Computed values

Within GGA-PBEsol, cubic Al2 Ir1 Os1 (Fm-3m, No. 225) is found to have a magnetic moment of 0.00 μB per atom.
NaInTe2 (Pna21) was studied in r2SCAN+rVV10, where its magnetic moment equals 0.00 μB per atom.
Within r²SCAN, NaTlS2 (R-3m) is found to have a magnetic moment of 0.00 μB per atom.
Within r²SCAN, tetragonal H2 In1 Zr2 (I4/mmm, No. 139) is found to have a magnetic moment of 0.00 μB per atom.
rhombohedral Ag3 As2 K3 (R-3m, No. 166) was studied in r²SCAN, where its magnetic moment equals 0.00 μB per atom.
Within HSE06+D3, BiTeI (P3m1) is found to have a magnetic moment of 0.00 μB per atom.
CsNbWO6 (P212121) was studied in r²SCAN, where its magnetic moment equals 0.00 μB per atom.
cubic Hf3 Mg1 N4 (Pm-3m, No. 221) was studied in r²SCAN, where its magnetic moment equals 0.00 μB per atom.
Within HSE06, CdSiP2 (I-42d) is found to have a magnetic moment of 0.00 μB per atom.
Within GGA-PBEsol, CaTe3 (Im-3m) is found to have a magnetic moment of 0.00 μB per atom.
HfH (P-3m1) was studied in r²SCAN, where its magnetic moment equals 0.00 μB per atom.
Within r²SCAN, hexagonal Al2 C2 Y1 (P63/mmc, No. 194) (remark: the magnetic order is undecided) is found to have a magnetic moment of 0.07 μB per atom.